ZrO2 (space group C2/m), (010) surface, 7.4 Å film / DFT-PBEsol / E_vac − E_VBM: 6.2 eV
Ruddlesden–Popper Ba₃O₇Sn₂, vanadium substitutional on Sn, 1/4 substitution / AM05 / net spin magnetic moment per cell: 1 Bohr magnetons / largest atomic spin magnetic moment: 0.917 Bohr magnetons
delafossite silver aluminum oxide (space group R3̄m), (101̄0) facet, film thickness 5.8 Å / r2SCAN+rVV10 (remark: doubtful: it includes the strain energy of another functional's geometry) / surface energy per unit area: 2.8 J m-2
Mg₃Rh₃In intermetallic (space group R3̄m), neutral Inᵢ defect, relative to the pure elements, supercell of 28 atoms / PET-OMAD-S (machine-learned potential) / defect formation energy: -0.8 eV